1. Si2N2O (space group Cmc21), F on O's site next to P on Si's site, charge -2, C1 symmetry: DFT (r2SCAN) bond length F-Si (at the defect) 1.579 Å, net spin moment 0 μB
2. (101) face of α-cristobalite (SiO$_{2}$) bearing 4.9 single silanols (≡Si–OH) per square nanometre, reaction O-Si(NCO)3* + NH3 → O-Si(NCO)2(NH2)* + HNCO (co-reactant's ligand exchange; following O-H* + Si(NCO)4 → O-Si(NCO)3* + HNCO; the grafted Si is bonded to one O of the surface), simulation box cross-sectional area: 1.63 nm2: r²SCAN+rVV10 (remark: the reference surface relaxed to a lower form) zero-point correction to the adsorption energy before reaction 0.17 eV